Simulation summary

Compound  System  Method  Remark  Result
single-layer MoS₂ on top of polar single-layer α-In₂Se₃  √7×√7 on 2×2 cells, rotated by 19°, the polar layer strained to fit, as the polar layer's dipole switches from away from MoS2 to toward it  HSE06 on r2SCAN+rVV10 geometries  not checked against measurements  ΔCBO (MoS₂ CBM − polar-layer CBM) -1.253 eV; shift in mean atomic-site electrostatic potential of MoS₂ with respect to that of the polar layer 1.235 V
monolayer WS₂ supported by a polar CuInP₂S₆ monolayer  2x2 on 1x1, misfit strain in the polar layer, difference between its polarization states, P toward WS₂ minus P away  HSE06 on r2SCAN+rVV10 geometries  not checked against measurements  ΔCBO (WS₂ CBM − polar-layer CBM) -0.539 eV; shift in mean atomic-site electrostatic potential of WS₂ with respect to that of the polar layer 0.504 V
monolayer GaSe-type AlS on a polar monolayer of CuInP2S6  √3×√3 on 1×1 cells, rotated by 30°, the polar layer strained to fit, as the polar layer's dipole switches from away from GaSe-type AlS to toward it  rev-vdW-DF2 with spin-orbit coupling  not checked against measurements  change in the conduction band offset (GaSe-type AlS's edge minus the polar layer's) -0.575 eV; change in the mean electrostatic potential at GaSe-type AlS's atoms relative to the polar layer's 0.490 V